We ran r2SCAN on Bi2MgSnO6 (space group P21/c) and found that its electrons per atom (filled shells, Sn 5p) is 0.9, its band centre from the valence band top (filled shells, Sn 5p) is -4.41 eV, its electrons per atom (filled shells, O 2p) is 5.1 and its band centre from the valence band top (filled shells, O 2p) is -2.67 eV.

We ran r2SCAN on LaAgGa2 (space group Pnma) and found that its electrons per atom (filled shells, La 5d) is 2.3, its band centre from the Fermi level (filled shells, La 5d) is -2.83 eV, its electrons per atom (filled shells, La 4f) is 0.2, its band centre from the Fermi level (filled shells, La 4f) is -1.83 eV, its electrons per atom (filled shells, Ag 4d) is 9.7 and its band centre from the Fermi level (filled shells, Ag 4d) is -5.34 eV.

When monoclinic InAu₂Sb (space group Pm) is calculated with r2SCAN, the electrons per atom (filled shells, Sb 5s) is 1.8, the band centre from the Fermi level (filled shells, Sb 5s) is -9.20 eV, the electrons per atom (filled shells, Sb 5p) is 3.3 and the band centre from the Fermi level (filled shells, Sb 5p) is -3.63 eV.

When hexagonal InNb₄B₂As (space group P-6m2) is calculated with r2SCAN, the electrons per atom (filled shells, Nb 4d) is 4.1, the band centre from the Fermi level (filled shells, Nb 4d) is -2.69 eV, the electrons per atom (filled shells, In 5s) is 1.1, the band centre from the Fermi level (filled shells, In 5s) is -5.41 eV, the electrons per atom (filled shells, In 5p) is 2.1 and the band centre from the Fermi level (filled shells, In 5p) is -2.59 eV.